First-principles data

compound; system; functional; remark; thermochemical threshold energy at 0 K [eV]
gas-phase ion-pair formation e⁻ + Si(nBu)F3 → Si(nBu)F2⁺ + F⁻ + e⁻; -; CCSD(T)//ωB97X-D3(BJ); not checked against measurements; 10.75
gas-phase dissociative electron attachment e⁻ + Cu(nacnac)(N2) → Cu(N2)⁻ + nacnac; nacnac: N,N'-dimethyl-2,4-pentanediiminato; PBE0-D3(BJ)//ωB97X-D3(BJ); not checked against measurements; 2.91
gas-phase dissociative ionization e⁻ + MnEt(CO)5 → MnEt(CO)4 + CO⁺ + 2 e⁻; -; PBE0-D3(BJ)//ωB97X-D3(BJ); not checked against measurements; 15.03
the gas-phase dissociative ionization e⁻ + Sn(iPr)(NMe2)3 → Sn(iPr)(NMe2)2 + NMe2⁺ (rearranged) + 2 e⁻; -; ωB97M-V//ωB97X-D3(BJ); not checked against measurements; 8.29
gas-phase dissociative ionization e⁻ + VCp(OH) → V(OH)⁺ + Cp + 2 e⁻; -; B2GP-PLYP-D3(BJ)//ωB97X-D3(BJ); not checked against measurements; 11.42
gas-phase dissociative electron attachment e⁻ + NiF(iPr-amd) → NiF + iPr-amd⁻; iPr-amd: N,N'-diisopropylacetamidinato; B2GP-PLYP-D3(BJ)//ωB97X-D3(BJ); not checked against measurements; 1.70
gas-phase dissociative electron attachment e⁻ + Nb(tBu)Cl4 → Nb(tBu)Cl3⁻ (rearranged) + Cl; -; r²SCAN-D4//ωB97X-D3(BJ); not checked against measurements; 1.23
gas-phase dissociative electron attachment e⁻ + CrO2(OH)(OiPr) → CrO2(OH)⁻ + OiPr; -; B2GP-PLYP-D3(BJ)//ωB97X-D3(BJ); "not checked against measurements; the double hybrid and the other functionals disagree"; 2.20
gas-phase dissociative electron attachment e⁻ + BMe2(NC4H8) → BMe(NC4H8)⁻ + CH3; ligand: pyrrolidino; CCSD(T)//ωB97X-D3(BJ); not checked against measurements; 4.36
the gas-phase dissociative ionization e⁻ + ZnMe(NC4H8) → ZnMe⁺ + NC4H8 + 2 e⁻; ligand: pyrrolidino; CCSD(T)//ωB97X-D3(BJ); not checked against measurements; 10.42
the gas-phase dissociative electron attachment e⁻ + FeCpCl → FeCl⁻ + Cp; -; CCSD(T)//ωB97X-D3(BJ); not checked against measurements; 2.39
the gas-phase dissociative ionization e⁻ + YCl2(NEtMe) → YCl2 + NEtMe⁺ (rearranged) + 2 e⁻; -; CCSD(T)//ωB97X-D3(BJ); not checked against measurements; 9.10
gas-phase dissociative electron attachment e⁻ + CrO2(OH)(OtBu) → CrO2(OtBu)⁻ + OH; -; PBE0-D3(BJ)//ωB97X-D3(BJ); "not checked against measurements; the double hybrid and the other functionals disagree"; 0.71
gas-phase dissociative ionization e⁻ + Zr(NMe2)3(OSiH3) → Zr(NMe2)2(OSiH3) + NMe2⁺ (rearranged) + 2 e⁻; -; PBE0-D3(BJ)//ωB97X-D3(BJ); not checked against measurements; 9.53
gas-phase dissociative electron attachment e⁻ + AsMe2(tBu) → AsMe2 + tBu⁻; -; PBE0-D3(BJ)//ωB97X-D3(BJ); not checked against measurements; 2.54